Computed values

r²SCAN with HSE06 band edges predicts that the crystalline HfZrN2–HfO2 interface, with 7 interfacial O atoms per nm² (remark: a learned potential made the glass; doubtful) has a hole barrier of 3.621 eV.

r²SCAN with HSE06 band edges predicts that the V3Cr–ZrO2 interface (remark: a learned potential made the glass; doubtful) has a hole barrier of 4.001 eV.

r²SCAN with hybrid band edges predicts that a GaN channel with a Zr0.6Si0.4O1.71N0.19 dielectric (remark: a learned potential made the glass) has a hole barrier of 1.002 eV.

r²SCAN+rVV10 with HSE06 band edges gives orthorhombic V3B4 (001)/cubic CsPbF3 (100) (remark: this method failed a lab check: a barrier's change between two metals on one substrate) a hole barrier of 1.59 eV.